DFT results

formula; space group; system; functional; calculated band gap [eV]; expt.
Ba2TaSnO6; P4/mmm; -; rSCAN; 0.00; -
SrCaS2; P4/mmm; +1.5% biaxial strain in the (001) plane; HSE06 hybrid DFT; 3.44; -
cobalt carbodiimide; P63/mmc; (0001) biaxial strain, ε = -2%; optB86b-vdW; 0.00; -
MnGa2; P4/mmm; -; r²SCAN+SOC; 0.00; -
MgTaIr2; Pmmm; -; HSE06 hybrid DFT; 0.00; -
Sc2SrSnO6; R3; -; r2SCAN meta-GGA; 3.91; -
Na2HgTe2; I4/mmm; -; GW (G₀W₀@PBEsol); 2.07; -
ScSbSe3; P21/m; under uniaxial strain of +2% in the [100] direction, other dimensions fixed; DD-RSH-CAM; 1.24; -
L12 MnNi3; -; -2% [110] uniaxial strain; MVS; 0.00; unstrained MnNi3 (ordered fcc, Pm-3m): band gap 0 eV (metallic, no gap)
Hf3TiN4; P4/mmm; -; HSE06 hybrid DFT; 0.00; -
Cu2AlBSe4; I-4; under uniaxial strain of +3% in the [001] direction, other dimensions fixed; HSEsol; 2.54; -
GeSi5; I-4m2; -1% [110] uniaxial strain; DFT-LDA; 0.33; -